Simulation summary

According to HSE06 + spin-orbit coupling, valence-band holes in monoclinic In₄SiS₄ (space group Cc, No. 9) has a peak τ-scaled power factor σS²/τ at 300 K of 10 ×10¹⁰ W/(m K² s), a peak τ-scaled power factor σS²/τ at 600 K of 20 ×10¹⁰ W/(m K² s) and a peak τ-scaled power factor σS²/τ at 900 K of 27 ×10¹⁰ W/(m K² s).
According to r2SCAN meta-GGA, CsCa(CO3)F (space group P-62m) has a Cs RMS displacement per axis at 298 K of 0.111 Å, a Ca RMS displacement per axis at 298 K of 0.089 Å, a C RMS displacement per axis at 298 K of 0.093 Å, an O RMS displacement per axis at 298 K of 0.117 Å and a F RMS displacement per axis at 298 K of 0.132 Å.
According to r²SCAN+rVV10, monoclinic zirconium tetrachloride (ZrCl₄) (space group P2/c, No. 13) has a dNN(Zr–Cl) of 2.32 Å.
At the HSE06 hybrid DFT level, orthorhombic Na₃Eu(CO₃)₃ (space group Ama2, No. 40) shows an electronic dielectric constant of 2.50, a n of 1.58, an optical birefringence of 0.057, a sub-gap reflectivity R of 0.051 and an optical polarizability of 15.6 Å³ per formula unit.